K2NaCrF6 (110) in Fm-3m, No. 225, d_slab = 11.7 Å / r2SCAN / surface energy: 0.5 J/m²
MgHg2Se2S in P1, No. 1 / r2SCAN / volume: 27 Å³ per atom
In2Ga4As5Sb in C2, No. 5, Te incorporated on the As sublattice (site 1 of 3), 1-in-10 replacement / r2SCAN+rVV10+SOC (remark: doubtful: it includes the strain energy of another functional's geometry) / substitution energy: 0.8 eV
Sn2Si5CGe6 in P1, No. 1, neutral interstitial Cu atom, relative to the pure elements, supercell of 28 atoms / vdW-DF2 (remark: doubtful: it includes the strain energy of another functional's geometry) / formation energy: 1.0 eV